ordered Hf0.5Zr0.5O2 (No. 6) by DFT (r2SCAN) => elastic Debye temperature 494.9 K
AgPdF4 (No. 12) by AM05 => density of states within about 0.2 eV of the Fermi level 0.433 states/eV per atom
TaYMgSrO6 (No. 216), in the BaMgYTaO6 lattice by hybrid DFT (HSE06) => mean distance to the nearest neighbour 2.141 Å, mean distance from the Sr site to its 12 nearest neighbours 2.816 Å
PdTe (No. 225), (001) biaxial strain, ε∥ = +1.5%, ε⊥ = 0 by optB88-vdW => lowest optical phonon at the zone centre (negative if imaginary) 115.5 cm⁻¹
ordered Ta0.5Nb0.5Pd2 (No. 65) by hybrid DFT (HSE06) => volume 15.7 Å³ per atom
C6Cl2Sb2S4 (No. 14) by HSEsol => calculated band gap 0.00 eV
TiUCsTe5 (No. 51), (001) biaxial strain, ε∥ = +2.4%, ε⊥ = 0 by SevenNet-l3i5 (machine-learned potential) => energy relative to the unstrained cell 5.214 meV/atom, mean in-plane stress, positive in tension 0.913 GPa
CrSrO4 (No. 62) by DFT (PBEsol) (remark: doubtful) => hole mass (harmonic mean over directions) 2.288 m_e